Crystal  Symmetry  Case  Method  Remark  Result
Mg3Y3CuSi2  P-62m  (10-10) facet, slab thickness = 18.5 Å  DFT-PBEsol  -  electronic DOS in a window of about ±0.2 eV centered on the Fermi energy 0.437 states/eV per atom
Zn2Ge2P3Sb  C2  -  PET-OMat-S (machine-learned potential)  -  enthalpy of formation -0.13 eV per atom
Y2CrMnO6  P21/c  -  DFT-PBEsol  not the ground state  volume per atom 10.9 Å^3/atom
Mg2C3  C2/m  (010) facet, slab thickness = 11.6 Å  r²SCAN+rVV10  doubtful: it includes the strain energy of another functional's geometry  γ_surf 0.95 J m⁻²
KPbBi  P63mc  (10-10) facet, slab thickness = 16.1 Å  DFT-r2SCAN  -  avg. NN distance r_NN 3.230 angstrom; vertical distance between the film's topmost and bottommost nuclei 15.43 angstrom; shortest interatomic contact 2.993 angstrom
Ti2NbZn3  P4/mmm  (110) facet, slab thickness = 4.0 Å  DFT-r2SCAN  -  γ_surf 1.89 J m⁻²
YOs2Si2  I4/mmm  (100) facet, slab thickness = 4.1 Å  vdW-DF3-opt1  -  electronic DOS in a window of about ±0.2 eV centered on the Fermi energy 0.992 states/eV per atom
Zn4S3Te  P-4m2  neutral Zn-on-Te antisite, 32-atom cell, from the pure elements  DFT-PBEsol  -  E_f 2.57 eV
LaAu3Al3  -  slab cut parallel to the (100) plane, around 9 Å in thickness, indices relative to the ordered structure's axes, outermost Al exchanged for In  DFT-r2SCAN  -  electron work function 4.08 eV
Mg2Y2Cu  C2/c  -  HISS  -  electronic DOS in a window of about ±0.4 eV centered on the Fermi energy 0.613 states/eV per atom
Ni2Pd3AuZn6  I4mm  -  DFT-PBEsol  -  K_0 164 GPa
LiAgAl2Sn2Se8  Imm2  -  DFT-PBEsol  -  energy of mixing ΔE_mix (reference states: AgAlSnSe4 and LiAlSnSe4, both in space group Imma) -1.006 meV atom⁻¹